DFT results

Task: estimate the HSE result for (C_O + H) near the a-SiO2/a-InGaZnO4 interface (model 2) (6.6 angstroms inside the InGaZnO4 (amorphous) from interface 1) (remark: one site in one model; one charge is only metastable; the glass itself may hold the carrier; the passivant doesn't stay bonded at the defect; includes a wider rearrangement of the stack; this method missed its lab check).
Answer: thermodynamic transition level ε(+1/0) relative to the valence band maximum of amorphous InGaZnO4 2.66 eV